{"compound": "CH₂NH on Si-terminated h-MoSi₂(101̄1)", "method": "rev-vdW-DF2", "remark": "this method missed its lab check", "E_ads (negative if bound) [eV]": -2.13, "ΔE_f (vs. CH₄(g), NH₃(g), H₂(g)) [eV]": 0.27}
{"compound": "monoclinic ZrO₂", "system": "fluorine at the oxygen position, charge 0, spin 1/2, on the O site with 3 Zr at a mean 2.09 Å, about C1 symmetry, nucleus: Zr with 7 O at 2.06 to 2.29 Å, 5.73 Å from the atom with the most spin", "method": "r2SCAN on HSE06 geometries", "remark": "hardly checked against measurements for such a metal; much of the isotropic part may be the PAW potential's error; the isotropic part is numerically unsure by about 3 MHz; the orbital term is left out, and may be large; the isotropic part lacks core polarization; in a test radical the isotropic part was over 25% off the all-electron value", "isotropic hyperfine parameter a for zirconium-91 [MHz]": -5.54}